Calculated properties

Q: What does r2SCAN meta-GGA give for an O atom (bonded to 1 In, 1 Ga and 1 Zn at 1.92 to 2.17 Å) in In-Ga-Zn oxide (amorphous, 3:2:1 metal atomic ratio) (defect-free quenched configuration #8) (remark: such values missed their lab check; a learned potential made the glass)?
A: The C_Q(¹⁷O) is 3.99 MHz and the electric field gradient asymmetry parameter is 0.63.

Q: What does HSE06 on r2SCAN geometries give for an O atom (bonded to 2 In, 1 Ga and 1 Zn; 2.68 Å from the defect) at an O vacancy holding two H (charge 0; as two H on metals; the missing O was bonded to 3 In and 1 Zn; nearest metals Zn at 2.3 Å, In at 2.3 Å, In at 2.4 Å, In at 2.5 Å and In at 3.0 Å) in In-Ga-Zn oxide (amorphous, 1:3:6 metal atomic ratio) (remark: such values missed their lab check; a learned potential made the glass)?
A: The C_Q(¹⁷O) is 2.89 MHz.